* β-Ga2O3 in C2/m, Ni on Ga's site, charge -1, spin 1, on the Ga site with 6 O at a mean 2.00 Å, about Cs symmetry, nucleus: Ga with 6 O at 1.90 to 2.12 Å, 3.02 Å from the atom with the most spin, mean of 2 alike: PBEsol on HSE06 geometries quadrupole coupling eQVzz/h of ⁶⁹Ga -7.18 MHz, net spin on the atom (in its Voronoi cell) 0.000 electrons
* wurtzite GaN, vacancy–vacancy complex (V_Ga–V_N), charge +2, spin 1, about Cs symmetry, nucleus: Ga with 4 N at 1.89 to 1.98 Å, 3.29 Å from the atom with the most spin, mean of 2 alike: DD-PBE0 on HSE06 geometries quadrupole coupling eQVzz/h of ⁶⁹Ga -20.0 MHz, net spin on the atom (in its Voronoi cell) -0.001 electrons
* InGaZnO4 in P2/m, W on In's site next to a vacancy of Zn, Ga and Zn ordered in rows, charge +2, spin 1/2, on the In site with 6 O at a mean 2.19 Å, about C1 symmetry, nucleus: Ga with 4 O at 1.85 to 1.88 Å, 2.54 Å from the atom with the most spin: PBEsol on HSE06 geometries (remark: not fully relaxed) quadrupole coupling eQVzz/h of ⁶⁹Ga 12.9 MHz, net spin on the atom (in its Voronoi cell) -0.003 electrons